When rock-salt AgCl in Fm-3m is calculated with vdW-DF2, the calculated direct band gap is 2.872 eV. In experiments on it, the smallest direct gap is 5.15 eV (single crystal, direct transition at zone centre). We ran PBEsol on KTlO in C2/m, no. 12 (under uniaxial strain of +1.6% in the [100] direction) and found that its calculated direct band gap is 1.696 eV.